DFT results

According to PBEsol, CsPS3 [Immm] has a frequency of the lowest Γ-point optical mode (negative values denote imaginary frequencies) of 32.45 1/cm.
At the PBEsol level, Cd2MgTe3 [Cc] shows a lattice parameter a of 7.925 Å, a b lattice parameter of 13.72 Å, a lattice parameter c of 7.934 Å, a volumetric mass density of 5.162 g/cm^3, an avg. NN distance rNN of 2.794 Å and a conventional-cell β of 109.5 deg.
According to PET-OMAD-S (machine-learned potential), Bi2KMg4Sb [P4/mmm] (ε_[001] = +1.6%, uniaxial) (remark: without LO-TO splitting) has a highest-frequency Γ mode without LO–TO splitting of 257 1/cm.
At the LDA level, HgGeS [P3m1] (remark: doubtful: it relaxed to a cell whose proportions differ from the given one's by over 8%; without LO-TO splitting) shows a highest-frequency Γ mode without LO–TO splitting of 356 1/cm.